Simulation summary

With r²SCAN, we obtain for the yttrium aluminum carbide Y2AlC (R-3m, #166) an enthalpy of formation of -0.39 eV atom⁻¹. With r²SCAN+D4, we obtain for B4P2AsSb (P-4m2, #115) (remark: doubtful: it includes the strain energy of another functional's geometry) an enthalpy of formation of -0.11 eV atom⁻¹. With MACE-MPA-0 (machine-learned potential), we obtain for Ga4N3P (P3m1, #156) an enthalpy of formation of -0.31 eV atom⁻¹. With MACE-MPA-0 (machine-learned potential), we obtain for ScTi2N2 (Immm) an enthalpy of formation of -1.56 eV atom⁻¹.